DFT results

## wurtzite beryllia (P63mc), W dopant on a Be site
r2SCAN results
minimum W–O interatomic distance in charge state -3: 1.92 Å
off-center distance of the W dopant, charge state -3: 0.39 Å